Simulation summary

- K2MgBr2I2 in I4/mmm: PBEsol formation energy -1.62 eV/atom
- ordered BeMg0.5Hg0.5Se2 in I-4, #82: PET-OMat-S (machine-learned potential) formation energy -0.73 eV/atom
- M'-LuTaO4 in P2/c, #13: PBEsol formation energy -3.29 eV/atom
- Hg2Al in Cmmm: LDA formation energy 0.08 eV/atom
- Hf8Rh2AgAu in I4/mmm: MACE-MPA-0 (machine-learned potential) formation energy -0.46 eV/atom
- scandium rhodium boride Sc2Rh6B in Fm-3m, #225: PBEsol formation energy -0.77 eV/atom
- lithium hafnium chloride Li2HfCl6 in R-3, #148: rev-vdW-DF2 formation energy -2.08 eV/atom
- ordered Rb0.5Cs0.5Ag2P in I-4m2, #119: PET-OMat-S (machine-learned potential) formation energy -0.21 eV/atom
- CsInF2Cl2 in P4/mmm, #123: PBEsol+D3(BJ) formation energy -2.16 eV/atom
- intermetallic Co3ZnAl2 in P4/mmm, #123: r²SCAN formation energy -0.34 eV/atom
- palladium carbide PdC2 in Pa-3, #205: LDA formation energy 1.17 eV/atom
- yttrium scandium oxide Y3Sc5O4 in C2, #5: TM (remark: doubtful: it includes the strain energy of another functional's geometry) formation energy -2.00 eV/atom